Computed values

When a Ge–N defect pair (Ge<sub>Zr</sub>–N<sub>O</sub>) in monoclinic ZrO<sub>2</sub> (P2<sub>1</sub>/c, #14) (charge 0, spin 1/2, on the O site with 3 Zr at a mean 2.09 Å, about C1 symmetry, nucleus: Zr with 6 O at 2.03 to 2.27 Å and 1 N at 2.28 Å, 2.28 Å from the atom with the most spin) is calculated with PBEsol on HSE06 geometries (remark: this charge is never the stable one), the ⁹¹Zr nuclear quadrupole coupling constant (NQCC) is 25.7 MHz and the net unpaired spin inside the atomic Voronoi polyhedron is -0.002 electrons. When heavily thallium-doped AlN (P63mc, 2.78% of the aluminum replaced, 1.3×10²¹ dopant atoms/cm³) (periodic array of neutral dopants, at the undoped r2SCAN lattice, no spin-orbit coupling) is calculated with TASK on r2SCAN geometries (remark: not checked against measurements; the conduction band edge is ill-defined), the conduction band edge shift ΔE<sub>c</sub> on doping (lowest split level) is -1.277 eV, the unfolding weight of the lowest-energy CBM sublevel is 37 %, the shift with doping of the next-to-lowest level of the split conduction band minimum (CBM) is 0.375 eV and the spectral weight of the second-lowest sublevel of the split CBM is 61 %. When an O atom (neighbours Zn at 1.92 Å (which has 4 O), Zn at 1.95 Å (4 O), In at 2.02 Å (5 O)) in amorphous phase of In-Ga-Zn-O with 1:1:2 cation stoichiometry (defect-free, quenched sample 5, 1 eV broadening, energy scale calibrated to ZnO's measured peak) is calculated with r2SCAN with a full core hole (remark: such values missed their lab check; a learned potential made the glass), the O K-edge onset energy (σ = 0.25 Mb) is 530.89 eV, the O K-edge XAS intensity-weighted average energy (IWAE, 528–548 eV) is 538.65 eV, the O K-edge NEXAFS peak position (1st of 4) is 532.8 eV, the energy of the 2nd of 4 peaks in the O K-edge XANES is 534.6 eV, the energy of the 3rd of 4 peaks in the O K-edge XAS spectrum is 538.2 eV and the position of the 4th of 4 absorption peaks at the O K edge is 543.9 eV. We ran DFT-r2SCAN on La on Al's site in RhAl (Pm-3m) and found that its QTAIM atomic charge q(La) is 1.14 e, its La magnetic moment is 0 μ_B, its relaxation volume is 19.6 Å^3, its shortest La-Rh interatomic distance is 2.73 Å and its shortest La-Al interatomic distance is 3.08 Å. When the reaction Cu* + Cl* + dmpe(g) → Cu vacancy + CuCl(dmpe)(g) (dmpe = 1,2-bis(dimethylphosphino)ethane) at a top Cu atom (originally bonded to 3 Cl) on CuCl(110) (1.60 nm² cell) is calculated with ωB97M-V//r2SCAN+rVV10 (remark: not checked against measurements; the whole slab distorted, so it may not be the real surface), the overall ΔE per removed atom is 0.30 eV. We ran rev-vdW-DF2 on adsorbed CH<sub>3</sub>OH on Rh(211) with preadsorbed Cl at 5.6 atoms/nm² (1.07 nm² cell) and found that its shortest O–Rh bond length between adsorbate and surface is 2.22 Å, its longest C-H bond length in the adsorbate is 1.10 Å, its adsorbate C–O bond length is 1.45 Å and its adsorbate O–H bond length is 0.98 Å. When a Ga vacancy near the interface of pseudomorphic Al0.5Ga0.5N on GaN(0001) (1.6 Å into the GaN from interface 2, the N face, (000-1), of GaN against Al0.5Ga0.5N, at a site bonded to 4 N) is calculated with DFT-r2SCAN (remark: one site in one model; the same calculation in HSE06 missed its lab check), the defect transition level (0/-1) above E<sub>V</sub> of GaN is 0.90 eV, the defect transition level (-1/-2) above E<sub>V</sub> of GaN is 1.30 eV and the defect transition level (-2/-3) above E<sub>V</sub> of GaN is 1.75 eV. We ran PBE0-D3(BJ)//ωB97X-D3(BJ) on the reactant complex of the gas-phase silylation MoBr4 + SiH2Cl2 → Mo(SiHCl2)Br3 + HBr (triplet) (remark: not checked against measurements) and found that its H<sub>rel</sub> (298 K, separated reactants as zero) is -11.8 kJ mol⁻¹. We ran DFT-r2SCAN on a Zn atom (neighbours O at 1.98, 1.99, 2.03 and 2.04 Å; nearest metal Zn at 2.84 Å; 3.05 Å from the defect) at an O vacancy with one H 3.4 Å away (charge 0; as H on metal; the missing O was bonded to 1 Ga and 3 Zn; the metals nearest to the vacant site are Ga at 1.6 Å, Zn at 1.9 Å, Zn at 2.4 Å, Zn at 2.5 Å and Zn at 3.3 Å) in amorphous Ga-Zn oxide (Ga:Zn = 1:5) (remark: a learned potential made the glass; the structure isn't a minimum in HSE06; this form is never the stable one in HSE06) and found that its integrated s spin density within the atom's PAW sphere is 0.002 electrons, its p-orbital spin population in the atom's PAW sphere is 0.002 electrons and its local d spin magnetization in the PAW sphere is 0.002 electrons. We ran rev-vdW-DF2 on a single Ru_Al defect 5.7 Å beneath the Al-terminated NiAl(100) surface and found that its h_Ru above the clean-surface top atomic plane is -5.70 Å, its distance of Ru from the ideal lattice position is 0.03 Å, its shortest d(Ru–Ni) is 2.56 Å, its shortest d(Ru–Al) is 2.74 Å, its atoms-in-molecules (AIM) charge of ruthenium is -0.72 e and its maximum host-atom displacement is 0.11 Å. When diffusion of the interstitial B along the Σ5 (210)[001] symmetric tilt grain boundary in fluorite NiSi2 is calculated with DFT-r2SCAN (remark: not checked against measurements; a path might leave an antisite behind), the migration barrier along [001] is 1.85 eV and the migration barrier along [1-20] is 1.85 eV. When interstitial O near the a-HfO<sub>2</sub>/a-In<sub>3</sub>GaZn<sub>2</sub>O<sub>8</sub> interface (5.1 Å into the amorphous HfO2 from interface 1, bonded to 3 Hf + 1 O at charge +2, bonded to 3 Hf at charge -2) is calculated with DFT-HSE06 (remark: one site in one model; the defect moves or rebonds away from this site; a charge may be bound only by the small cell; this method missed its lab check), the U_eff = E(q+1) + E(q−1) − 2E(q) at q = +1 is -0.17 eV and the U_eff = E(q+1) + E(q−1) − 2E(q) at q = 0 is 1.73 eV. We ran ωB97X-D3(BJ) on the gas-phase ligand exchange In(CH3)3 + TiCl4 → In(CH3)2Cl + Ti(CH3)Cl3 and found that its In-Cl distance (new bond, first product) is 2.36 Å, its Mayer bond order (MBO) of the newly formed In–Cl bond in the first product is 0.92, its Hirshfeld charge of In in the first product is 0.62 e, its Ti-C distance (new bond, second product) is 2.01 Å, its Mayer bond order of the second product's new titanium–carbon bond is 1.20 and its Hirshfeld partial charge q(Ti) in the second product is 0.45 e. When an N atom (in C6H14N; bonded to 2 C, and to Ge of the surface) of the adsorbed product of the step Ge-H* + SiH3(NiPr2) → Ge-NiPr2* + SiH4 on Ge(100)-(2×1), with one H on each dimer atom (coverage 0.78 per nm²) is calculated with r2SCAN+rVV10 (remark: the product may have lower forms), the smallest bond length d(N–C) is 1.46 Å, the N-C bond length (max) is 1.47 Å, the adsorbate–substrate bond distance d(N–Ge) is 1.83 Å and the Δz above the uppermost heavy atom of the adsorbate-free surface is 1.8 Å. We ran r2SCAN+rVV10 on zinc and zirconium co-doped Al<sub>0.75</sub>Sc<sub>0.25</sub>N, rocksalt phase, at 4.17% and 4.17% of the cation sites, respectively (stress-free, one quasi-random Al32Sc12Zr2Zn2N48 cell) and found that its mean q<sub>B</sub>(Al) is 2.52 e, its mean q<sub>B</sub>(Sc) is 1.90 e, its mean q<sub>B</sub>(Zn) is 1.14 e, its mean q<sub>B</sub>(Zr) is 2.39 e and its mean q<sub>B</sub>(N) is -2.30 e. We ran PBE0-D3(BJ) on r2SCAN+rVV10 geometries on the reaction Ge-Se + H2O → Ge-OH + H-Se of one molecule with one Ge-Se bond in amorphous GeSe network (at one 2.52 Å bond picked for a low transition state, with the attacked Ge bonded to 3 Se, and the leaving Se to 2 Ge at an angle of 89° to the bond) (remark: a learned potential made the glass) and found that its calculated HOMO–LUMO gap at Γ of the initial molecule-free cell is 1.99 eV and its calculated HOMO–LUMO gap of the reactant-complex cell at Γ is 1.99 eV.